Computed values

Au6AgSn8 (R-3), (0001) surface, 12.5 Å film by HSE06 hybrid DFT (remark: doubtful: it includes the strain energy of another functional's geometry) -> surface energy γ 0.3 J/m2
Mg2BN2Br (C2/c), (001) surface, 12.2 Å film by GGA-PBEsol -> surface energy γ 0.6 J/m2
Zr₂Mg (101̄1) surface (C2/m), 13.7 Å thick film by SevenNet-l3i5 (machine-learned potential) -> surface energy γ 0.9 J/m2
In4GaP4As (Imm2), (100) surface, 8.2 Å film by HSE06 hybrid DFT -> surface energy γ 0.6 J/m2
Co5Pt2 (C2/m), (100) surface, 8.0 Å film by HSE06 hybrid DFT (remark: doubtful: it includes the strain energy of another functional's geometry) -> surface energy γ 1.9 J/m2
Sr2Zn3O5 (Immm), (010) surface, 8.4 Å film by PBEsol+U (remark: doubtful: it includes the strain energy of another functional's geometry) -> surface energy γ 0.8 J/m2
LaNi2Al5 (Immm), (010) surface, 14.0 Å film by SG4 (remark: doubtful: it includes the strain energy of another functional's geometry) -> surface energy γ 1.8 J/m2
InPtRhHf (100) surface (I4̄m2), 6.3 Å thick film by HSEsol+SOC (remark: doubtful: it includes the strain energy of another functional's geometry) -> surface energy γ 2.1 J/m2